Computed values

In2CuAg2Ni (P3m1)
functional: SOGGA
energy of formation: 0.00 eV/atom

Ga3Ti (Pm-3m)
functional: HSE
energy of formation: -0.34 eV/atom

CoMoTi (P3m1)
functional: mBEEF
remark: doubtful: it includes the strain energy of another functional's geometry
energy of formation: 0.19 eV/atom

ordered InGaSe1.5Te1.5 (P2/m)
functional: HSE06+D3(BJ)
remark: doubtful: it includes the strain energy of another functional's geometry
energy of formation: -0.38 eV/atom

GaAg2Ni3 (Cmmm)
functional: PET-OMat-S (machine-learned potential)
energy of formation: 0.00 eV/atom

Au3K2CsSb2 (R-3m)
functional: HSE
energy of formation: -0.54 eV/atom

MnFeS3 (P21/m)
functional: DFT-LDA
remark: doubtful: it includes the strain energy of another functional's geometry
energy of formation: -0.67 eV/atom

Ge3Si8C (P3m1)
functional: GGA-PBEsol
energy of formation: 0.21 eV/atom